Calculated properties

[rev-vdW-DF2] H(ads) on Ir(211) with 2.2 C5H4Et(ads) per nm² already present, surface cell area 1.82 nm²: d_min(H–Ir), adsorbate H to surface Ir = 1.61 Å
[rev-vdW-DF2] SiH4 adsorbed on Si-terminated IrSi(011) (axes b < a < c) carrying 5.7 preadsorbed F per nm², surface cell area 1.57 nm² (remark: the surface itself rearranges; an adsorbed state may be short-lived; it may split as it lands; the layer has a lower arrangement that the search missed): d_min(H–Ir), adsorbate H to surface Ir = 1.88 Å, longest Si-H bond length in the adsorbate = 1.57 Å